First-principles data

At the r2SCAN with HSE06 band edges level, a substitutional fluorine impurity at the sulfur site (FS) in olivine-type Mg2SiS4 (4c site (0.41, 0.25, 0.26)) shows a zero-phonon line for hole capture in charge state -1 of 2.56 eV, a dFC (hole capture, initial charge state -1) of 0.88 eV, a ⟨ħω⟩ (h⁺ capture, initial q = -1) of 42 meV, a lower-bound Huang-Rhys factor for capture of a hole by the defect with charge -1 of 21.1, a classical barrier for nonradiative hole capture in charge state -1 of 0.79 eV and a peak photon energy emitted if hole capture by the -1 charge state is radiative of 1.68 eV.
At the r2SCAN with HSE06 band edges level, O vacancy in BaLa2ZnO5 (space group I4/mcm) (site 4c at 0 0 0) (remark: further charges may be stable) shows a zero-phonon line for hole capture in charge state 0 of 2.83 eV, a dFC (hole capture, initial charge state 0) of 1.09 eV, a peak photon energy emitted if hole capture by the 0 charge state is radiative of 1.74 eV and a PL band width W(300 K) for hole capture by the 0 state of 0.61 eV.
At the r2SCAN with HSE06 band edges level, a nitrogen antisite on the fluorine site (NF) in F1 N1 Sr2 (space group Fd-3m, no. 227) (remark: further charges may be stable) shows a 0–0 transition energy for electron capture starting from charge state -1 of 1.13 eV, a lattice relaxation energy for electron capture by the -1 charge state of 0.53 eV, an avg. phonon energy (e⁻ capture at q = -1) of 41 meV, a lower bound on the electron–phonon coupling strength (Huang–Rhys S) for electron capture at defect charge -1 of 12.7, a classical nonradiative multiphonon (NMP) barrier for electron capture in charge state -1 of 0.18 eV and a PL peak position for radiative electron capture by the -1 charge state of 0.61 eV.
At the r2SCAN+rVV10 with HSE06 band edges level, a sulfur antisite on the bismuth site (SBi) in bismuthinite (Bi2S3) (4c site (0.01, 0.25, 0.17)) shows a zero-phonon line for hole capture in charge state 0 of 1.17 eV, a dFC (hole capture, initial charge state 0) of 0.78 eV, a ⟨ħω⟩ (h⁺ capture, initial q = 0) of 11 meV, a lower-bound Huang-Rhys factor for capture of a hole by the defect with charge 0 of 70.3 and a classical barrier for nonradiative hole capture in charge state 0 of 0.05 eV.
According to r2SCAN with HSE06 band edges, an oxygen interstitial (O_i) in Ca2 Mg1 O3 (space group P-3m1, no. 164) (remark: further charges may be stable) has a zero-phonon line for hole capture in charge state -2 of 3.44 eV, a dFC (hole capture, initial charge state -2) of 1.37 eV, a ⟨ħω⟩ (h⁺ capture, initial q = -2) of 44 meV, a lower-bound Huang-Rhys factor for capture of a hole by the defect with charge -2 of 30.8, a classical barrier for nonradiative hole capture in charge state -2 of 0.78 eV and a peak photon energy emitted if hole capture by the -2 charge state is radiative of 2.07 eV.
According to r2SCAN with HSE06 band edges, a magnesium monovacancy (VMg) in wurtzite-derived Mg2SbN3 (remark: further charges may be stable) has a 0–0 transition energy for electron capture starting from charge state +2 of 1.57 eV, a lattice relaxation energy for electron capture by the +2 charge state of 1.15 eV, an avg. phonon energy (e⁻ capture at q = +2) of 36 meV, a lower bound on the electron–phonon coupling strength (Huang–Rhys S) for electron capture at defect charge +2 of 32.0 and a classical nonradiative multiphonon (NMP) barrier for electron capture in charge state +2 of 0.04 eV.
At the r2SCAN with HSE06 band edges level, interstitial La in LaV3O9 (space group P21/m) (remark: further charges may be stable) shows a zero-phonon line for hole capture in charge state +2 of 2.68 eV, a dFC (hole capture, initial charge state +2) of 0.40 eV, a ⟨ħω⟩ (h⁺ capture, initial q = +2) of 85 meV, a lower-bound Huang-Rhys factor for capture of a hole by the defect with charge +2 of 4.7, a classical barrier for nonradiative hole capture in charge state +2 of 3.23 eV and a peak photon energy emitted if hole capture by the +2 charge state is radiative of 2.28 eV.
At the r2SCAN with HSE06 band edges level, an oxygen monovacancy (VO) in perovskite YGaO3 (space group Pnma, no. 62) (Wyckoff position 8d at (0.2, 0.55, 0.7)) (remark: further charges may be stable) shows a zero-phonon line for hole capture in charge state +1 of 3.43 eV, a dFC (hole capture, initial charge state +1) of 1.12 eV, a ⟨ħω⟩ (h⁺ capture, initial q = +1) of 51 meV, a lower-bound Huang-Rhys factor for capture of a hole by the defect with charge +1 of 22.2, a classical barrier for nonradiative hole capture in charge state +1 of 1.19 eV and a peak photon energy emitted if hole capture by the +1 charge state is radiative of 2.31 eV.
According to DD-RSH-CAM, an oxygen monovacancy (VO) in ferroelectric LiTaO3 (remark: further charges may be stable) has a zero-phonon line for hole capture in charge state +1 of 5.15 eV, a dFC (hole capture, initial charge state +1) of 1.30 eV, a ⟨ħω⟩ (h⁺ capture, initial q = +1) of 62 meV, a lower-bound Huang-Rhys factor for capture of a hole by the defect with charge +1 of 21.0, a classical barrier for nonradiative hole capture in charge state +1 of 2.86 eV and a peak photon energy emitted if hole capture by the +1 charge state is radiative of 3.85 eV.
At the r2SCAN with HSE06 band edges level, a niobium antisite on the tantalum site (NbTa) in ordered LiTa0.125Nb0.875O3 (space group R3, no. 146) (remark: further charges may be stable) shows a 0–0 transition energy for electron capture starting from charge state +4 of 4.04 eV, a lattice relaxation energy for electron capture by the +4 charge state of 3.11 eV, an avg. phonon energy (e⁻ capture at q = +4) of 25 meV, a lower bound on the electron–phonon coupling strength (Huang–Rhys S) for electron capture at defect charge +4 of 124.7 and a classical nonradiative multiphonon (NMP) barrier for electron capture in charge state +4 of 0.07 eV.
At the r2SCAN+rVV10 with HSE06 band edges level, a selenium monovacancy (VSe) in P1 S1 Se3 Y1 (space group P-1, no. 2) (2i Wyckoff site with reduced coordinates (0.12, 0.53, 0.77)) (remark: further charges may be stable) shows a 0–0 transition energy for electron capture starting from charge state +1 of 1.60 eV, a lattice relaxation energy for electron capture by the +1 charge state of 0.65 eV, an avg. phonon energy (e⁻ capture at q = +1) of 33 meV, a lower bound on the electron–phonon coupling strength (Huang–Rhys S) for electron capture at defect charge +1 of 19.5, a classical nonradiative multiphonon (NMP) barrier for electron capture in charge state +1 of 0.34 eV and a PL peak position for radiative electron capture by the +1 charge state of 0.95 eV.
According to r2SCAN with HSE06 band edges, a substitutional carbon impurity at the nitrogen site (CN) in N12 O1 P6 Zn4 (space group I-43m, no. 217) has a zero-phonon line for hole capture in charge state -1 of 2.47 eV, a dFC (hole capture, initial charge state -1) of 0.73 eV, a ⟨ħω⟩ (h⁺ capture, initial q = -1) of 97 meV, a lower-bound Huang-Rhys factor for capture of a hole by the defect with charge -1 of 7.6, a classical barrier for nonradiative hole capture in charge state -1 of 1.03 eV and a peak photon energy emitted if hole capture by the -1 charge state is radiative of 1.74 eV.
At the r2SCAN with HSE06 band edges level, a nitrogen monovacancy (VN) in Ca4 N4 Si1 (space group P2_1/c, no. 14) (atomic position 4e: 0.4, 0.53, 0.6) (remark: further charges may be stable) shows a 0–0 transition energy for electron capture starting from charge state +2 of 1.28 eV, a lattice relaxation energy for electron capture by the +2 charge state of 0.46 eV, an avg. phonon energy (e⁻ capture at q = +2) of 47 meV, a lower bound on the electron–phonon coupling strength (Huang–Rhys S) for electron capture at defect charge +2 of 9.7, a classical nonradiative multiphonon (NMP) barrier for electron capture in charge state +2 of 0.37 eV and a PL peak position for radiative electron capture by the +2 charge state of 0.82 eV.
At the r2SCAN+rVV10 with HSE06 band edges level, a tellurium monovacancy (VTe) in In1 Te1 (space group R3m, no. 160) (3a site at (0, 0, 0.49)) (remark: further charges may be stable) shows a zero-phonon line for hole capture in charge state -2 of 0.52 eV, a dFC (hole capture, initial charge state -2) of 0.21 eV, a ⟨ħω⟩ (h⁺ capture, initial q = -2) of 13 meV, a lower-bound Huang-Rhys factor for capture of a hole by the defect with charge -2 of 16.4, a classical barrier for nonradiative hole capture in charge state -2 of 0.11 eV and a peak photon energy emitted if hole capture by the -2 charge state is radiative of 0.31 eV.
According to r2SCAN with HSE06 band edges, a substitutional tin impurity at the silicon site (SnSi) in α-quartz SiO2 has a zero-phonon line for hole capture in charge state -1 of 6.09 eV, a dFC (hole capture, initial charge state -1) of 1.88 eV, a ⟨ħω⟩ (h⁺ capture, initial q = -1) of 66 meV, a lower-bound Huang-Rhys factor for capture of a hole by the defect with charge -1 of 28.3, a classical barrier for nonradiative hole capture in charge state -1 of 2.36 eV and a peak photon energy emitted if hole capture by the -1 charge state is radiative of 4.22 eV.
According to r2SCAN with HSE06 band edges, a substitutional nitrogen impurity at the selenium site (NSe) in Cu2 Hg1 S2 Se2 Si1 (space group Fmm2, no. 42) (remark: further charges may be stable) has a 0–0 transition energy for electron capture starting from charge state 0 of 0.87 eV, a lattice relaxation energy for electron capture by the 0 charge state of 0.16 eV, an avg. phonon energy (e⁻ capture at q = 0) of 35 meV, a classical nonradiative multiphonon (NMP) barrier for electron capture in charge state 0 of 0.79 eV, a PL peak position for radiative electron capture by the 0 charge state of 0.71 eV and a full width at half maximum of the emission band at room temperature for electron capture at charge 0 of 0.23 eV.